formula	space group	theory	electronic density of states at the Fermi level N(EF) [per eV per atom]
orthorhombic As1 Ho1 S1	Pnma	r2SCAN meta-GGA	0.007
monoclinic Bi1 Ca2 Ni1 O6	P2₁/m	r²SCAN+U	0.12